## aqueous-phase attack of the HF2⁻ ion that cleaves the Si–N bond of Si(NHSiH3)F2-NHSiH3 (a cluster representing silicon nitride), 3 additional explicit water molecules, 1 M etchant, associative mechanism
ωB97M-V/C-PCM//B3LYP-D4 results
remark: this method missed its lab check; ωB97M-V's Si-N barriers are far below those from measured etch rates
largest free energy barrier at 25 °C measured from the reactants or any preceding minimum: 35.7 kJ mol⁻¹
common logarithm of the transition-state theory (TST) rate per bond per second in 1 molar etchant at 25 °C: 6.5

## substitutional N at the O site in a-InGaZnO with In:Ga:Zn = 5:1:3, fourfold O site in the pristine host with Zn at 2.06 Å and In at 2.09, 2.12 and 2.46 Å, E_F = E_C, ½N2 and ½O2 as references
DD-PBE0 results
remark: a learned potential made the glass; not checked against measurements, and a related check on crystals missed; a single hole may be bound too weakly; one site in one model
E^f (q = 0): 4.61 eV

## zincblende SiGe, Cr_Si defect, ordered alloy, total magnetic moment 2 μB for q = 0 and 3 μB for q = -1
HISS results
remark: may be a broken-symmetry spin state; this method missed its lab check
trap level E_t − E_v (0/-1): 0.76 eV
trap depth E_c − E_t (0/-1): 0.59 eV

## an N vacancy near the interface of SiO2 on Si3N4, 3.1 Å into the amorphous Si3N4 from interface 1, at a site bonded to 3 Si, Fermi level at the VBM of amorphous Si3N4, against N2 molecules
hybrid DFT (HSE06) results
remark: one site in one model; not checked against measurements
defect formation energy E_f for q = +3: 1.23 eV
defect formation energy E_f for q = +2: 1.79 eV
defect formation energy E_f for q = +1: 2.01 eV
defect formation energy E_f for q = 0: 3.90 eV
defect formation energy E_f for q = -1: 6.53 eV

## elemental ruthenium (P6_3/mmc), freestanding 1.07-nm-thick (0001)-oriented thin film, 5 atomic planes, ordered array of 7.9 F adatoms per nm² on the upper surface, at 300 K, current flow in the [11-20] direction
PBEsol on rescaled r2SCAN geometries results
remark: not checked against measurements
conductance per unit width in the ballistic limit (Fermi energy shifted by -0.2 eV): 17.1 G₀/nm
conductance per unit width in the ballistic limit (Fermi energy shifted by -0.1 eV): 19.2 G₀/nm
conductance per unit width in the ballistic limit (Fermi energy shifted by +0.1 eV): 20.5 G₀/nm
conductance per unit width in the ballistic limit (Fermi energy shifted by +0.2 eV): 20.5 G₀/nm

## interstitial Cl in amorphous In-Zn oxide (In:Zn = 1:2), at a site where it rests at charge -1 as a chloride ion, with Cl bonded to Zn at 2.25 Å, Zn at 2.53 Å, In at 2.59 Å, Fermi level at the conduction band minimum, against ½Cl2
DD-PBE0 results
remark: a learned potential made the glass; not checked against measurements; one site in one model
E^f (q = -1): -0.54 eV

## amorphous HfO2 surface bearing 6.7 OH groups per nm², dimethylbis(methylcyclopentadienyl)hafnium adsorbed on a full inhibitor layer of butanethiol (bound by BuSH + OH* → C4H9S* + H2O; 3.3 per nm²), less one molecule per cell,, 1.19 nm² supercell
HSE06-D3(BJ)//r2SCAN+rVV10 results
remark: not checked against measurements; one patch of a glass that a learned potential made
molecular E_ads, negative for exothermic adsorption: -0.99 eV

## wurtzite GaN (P63mc), Pt on Ga's site, net spin 3 μB at charge 0 and 2 μB at charge -1
r2SCAN + one-dimensional multiphonon theory with HSE06 coupling results
remark: the carrier changes its orbital on the way; other routes probably dominate; such values missed their lab check badly, and real capture can be far faster
hole capture cross section by direct multiphonon emission at 300 K for the defect in charge state -1: 5.1e-24 cm²

## AlN(10-10) slab, initially bare, with H surface coverage of 2.2 atoms per square nanometre, reaction 1/2 H2(g) → H(surface), 0.93 nm² surface cell
rev-vdW-DF2//r2SCAN+rVV10 results
remark: not checked against measurements
average reaction energy from zero to this coverage: -0.77 eV

## gaseous SnHI2⁺, cation of: hydridodiiodotin
ωB97M-V//ωB97X-D3(BJ) results
spin multiplicity of the lowest electronic state: 1

## the reaction Al(acac)Cl* → AlCl* + acac* on IrAl(110), acac: acetylacetonate
non-spin-polarized r2SCAN+rVV10//rev-vdW-DF2 results
remark: the same calculation in rev-vdW-DF2 missed its lab check; these minima needn't be the lowest
forward barrier height from the neighbouring reactant-side minimum to the transition state: 0.769 eV
reverse barrier from the local minimum just after the transition state: 0.101 eV

## amorphous form of InGaZnO4, In atom (neighbours O at 2.09, 2.10, 2.14 and 2.45 Å; H at 1.79 Å; nearest metal Ga at 3.14 Å; 1.79 Å from the defect) at interstitial H (charge -1; as H on metal; nearest metals In at 1.8 Å, Zn at 2.0 Å, Ga at 2.9 Å, Ga at 3.0 Å and Ga at 3.2 Å)
HSE06 on r2SCAN geometries results
remark: such values missed their lab check, which had only other elements; a learned potential made the glass; usually not the lowest form at this charge; includes a lasting rearrangement of the glass
¹¹⁵In NQCC (C_Q): -299 MHz
EFG tensor asymmetry: 0.47

## otherwise hydrogen-terminated Si(001) 2x1 surface, reaction Si2H6(g) → SiH3* + SiH3* (dissociative adsorption; SiH3 goes to the Si atom and SiH3 to the Ga atom) at the two atoms of one dimer (bare Si and bare Ga), 2.36 nm² surface cell
transition-state theory on r2SCAN+rVV10 results
remark: this method missed its lab check on barriers
log10 of the rate coefficient in s⁻¹ for crossing the barrier out of the adsorbed state at 800 °C: 10.1
log10 of the rate coefficient in s⁻¹ for crossing the barrier out of the adsorbed state at 1000 °C: 10.4

## amorphous Zn2SiO4, reaction Si-O + HF → Si-F + H-O of one molecule with one Si-O bond, lowest found in a search over such bonds
PBE0-D3(BJ) on r2SCAN+rVV10 geometries results
remark: the same calculation in r2SCAN+rVV10 missed its lab check on reaction energies; a learned potential made the glass; the search is unsure in glasses with a metal
energy of the product minus that of the free molecule plus the empty glass: -0.97 eV

## α-quartz silicon(IV) oxide (P3_221), Nb_Si defect, spin state with total moment 1 μB for defect charge 0 and 2 μB for defect charge -1
hybrid DFT (HSE06) results
mass-weighted displacement ΔQ between charge states 0 and -1: 2.86 amu^½ Å
largest single-atom relaxation between charge states 0 and -1: 0.27 Å

## amorphous Al2O3 surface bearing 7.2 OH groups per nm², tetrakis(dimethylamido)hafnium adsorbed on a full inhibitor layer of ethanol (bound by EtOH + OH* → C2H5O* + H2O; 5.4 per nm²), 1.11 nm² supercell
ωB97M-V//r2SCAN+rVV10 results
remark: not checked against measurements; one patch of a glass that a learned potential made; the slab has a lower form
molecular E_ads, negative for exothermic adsorption: -0.93 eV

## amorphous TiO2 surface bearing 4.1 OH groups per nm², reaction O-H* + MoO2(acac)2 → O-MoO(OH)(acac)2* (MoO2(acac)2 = bis(acetylacetonato)dioxomolybdenum), 1.46 nm² supercell
rev-vdW-DF2//r2SCAN+rVV10 results
remark: not checked against measurements; one patch of a glass that a learned potential made
energy change of reaction from isolated reactants to adsorbed products: -0.96 eV

## bare (111) face of platinum, reaction MoCp2H2 → C10H11Mo* + H* (by C-H scission; MoCp2H2 = bis(cyclopentadienyl)dihydridomolybdenum), 1.07 nm² supercell
optB88-vdW//r2SCAN+rVV10 results
remark: not checked against measurements; its electronic state is in doubt
energy change of reaction from isolated reactants to adsorbed products: -3.04 eV

## product complex of the gas-phase protolysis Al(N(CH3)2)3 + HI → Al(N(CH3)2)2I + HN(CH3)2, multiplicity = 1
PBE0-D3(BJ)//ωB97X-D3(BJ) results
remark: not checked against measurements
enthalpy relative to the separated reactants at 298 K: -201.9 kJ mol⁻¹

## beta-trisilicon tetranitride (P6_3/m), (P_Si–H_i) defect complex, charge -1, spin 1/2, about C1 symmetry, nucleus: H with 1 N at 1.02 Å, part of the defect, 2.65 Å from the atom with the most spin
hybrid DFT (HSE06) results
remark: this charge is never the stable one
isotropic ¹H HFCC a_iso: -0.04 MHz
T(¹H) (A∥ = A_iso + 2T): 2.20 MHz
local spin population from Voronoi analysis: 0.002 electrons

## orthorhombic tritantalum pentanitride, La_Ta defect, 8f position, CN = 6 (N), average neighbour distance 2.09 Å
DD-RSH-CAM results
remark: less sure for a partly filled d or f shell
trap level E_t − E_v (+4/0): 0.80 eV
trap depth E_c − E_t (+4/0): 1.50 eV
trap level E_t − E_v (0/-2): 1.48 eV
trap depth E_c − E_t (0/-2): 0.82 eV

## gaseous AlMe2(SiMe3), name: dimethyl(trimethylsilyl)aluminium
binary-encounter-Bethe (BEB) theory on Hartree-Fock orbitals with an ωB97M-V threshold results
remark: not checked against measurements
total electron-impact ionization cross section at 10 eV: 0.471 Å²
total electron-impact ionization cross section at 12 eV: 1.25 Å²
total electron-impact ionization cross section at 15 eV: 3.23 Å²
total electron-impact ionization cross section at 20 eV: 8.58 Å²
total electron-impact ionization cross section at 30 eV: 15.6 Å²
total electron-impact ionization cross section at 50 eV: 20.9 Å²

## interstitial H at the (112)[1-10] symmetric tilt grain boundary in C11b MoSi2, 4.89 solute atoms per nm²
LAK + Landauer transport results
remark: the same calculation in r2SCAN missed its lab check on pure metals' clean boundaries; the functionals differ widely on the added resistance; may not be converged; sensitive to the cell, as the crystal has few channels
increase in resistance-area product over the clean boundary: -0.4 fΩ m²
ASR (area-specific resistance): 16.0 fΩ m²
mean electron reflectivity: 65.1 %
conductance per area from the Landauer formula: 0.04064 ×10¹⁵ S/m²

## the gas-phase dissociation IF⁻ → I + F⁻
ωB97M-V//ωB97X-D3(BJ) results
remark: not checked against measurements
0 K dissociation energy: 1.46 eV